First-principles data

When trigonal Li$_{2}$ThBi$_{2}$ [P$\bar{3}$m1] (at 1 GPa) is calculated with r2SCAN meta-GGA, the mean electron effective mass is 0.43 electron masses.
When monoclinic BaSrGe$_{2}$Se$_{4}$ [P2/m] is calculated with GLLB-SC, the mean electron effective mass is 0.27 electron masses.
We ran GGA-PBEsol on cubic BaSrZrTiO$_{6}$ [F$\bar{4}$3m] (uniaxial [001] strain of +3%) and found that its mean electron effective mass is 0.60 electron masses.
We ran r2SCAN meta-GGA on monoclinic SnH$_{7}$N$_{3}$O$_{3}$ [P2$_{1}$/c] (remark: doubtful) and found that its mean electron effective mass is 4.17 electron masses.